We ran mBJ on InGaAl2N4 [Pm] and found that its conduction-band effective mass is 0.28 mₑ.
When BiNbC2 [P63mc] (at 1 GPa) is calculated with r2SCAN+D3(BJ), the conduction-band effective mass is 0.41 mₑ.
We ran PBEsol on monoclinic C3 Si2 Sn1 [Cm] (+1.5% equibiaxial strain in (001)) and found that its conduction-band effective mass is 0.32 mₑ.
When monoclinic Mg1 O7 Zn6 [C2/m] is calculated with LDA, the conduction-band effective mass is 0.23 mₑ.
We ran PBE on Al7P3As4 [C2] (-2% biaxial strain in the (001) plane) (remark: doubtful) and found that its conduction-band effective mass is 0.33 mₑ.
We ran PBEsol on BaPbZr2O6 [I4mm] (on the lattice of BaPbTi2O6) and found that its conduction-band effective mass is 0.36 mₑ.
When tetragonal Al1 Na1 Te2 [I4/mcm] (biaxially strained by -1.5% in the (001) plane, cell otherwise fixed) is calculated with PBE, the conduction-band effective mass is 0.28 mₑ.
We ran LAK on orthorhombic Br3 Cs1 Sr1 [Pnma] and found that its conduction-band effective mass is 0.38 mₑ.
We ran PBE on monoclinic Ge1 O7 Si1 Y2 [C2/m] and found that its conduction-band effective mass is 0.49 mₑ.
We ran r2SCAN+rVV10 on hexagonal B1 N1 [P-6m2] (-1% equibiaxial strain in (0001)) (remark: doubtful: the k-points may have missed a band edge, or a crossing of bands) and found that its conduction-band effective mass is 0.77 mₑ.
When trigonal Al5 Ga1 P6 [P3m1] is calculated with LDA, the conduction-band effective mass is 0.32 mₑ.
We ran r2SCAN+rVV10 on cubic perovskite BaTiO$_{3}$ and found that its conduction-band effective mass is 0.63 mₑ. In experiments on BaTiO3 (P4mm), the electron mass is 6.5 m_e (n-type).
When rhombohedral Ag2 Nb1 O6 Ta1 [R3] (biaxially strained by +4.5% in the (0001) plane, cell otherwise fixed) is calculated with PBEsol, the conduction-band effective mass is 0.60 mₑ.
When YAlN2 [P3m1] is calculated with LDA, the conduction-band effective mass is 0.25 mₑ.
When orthorhombic Cd3 Pb2 S4 Se1 [Imm2] is calculated with PBE (remark: doubtful), the conduction-band effective mass is 0.33 mₑ.
We ran r²SCAN on rhombohedral As1 I3 [R-3] (under an applied pressure of 2 GPa) and found that its conduction-band effective mass is 0.44 mₑ.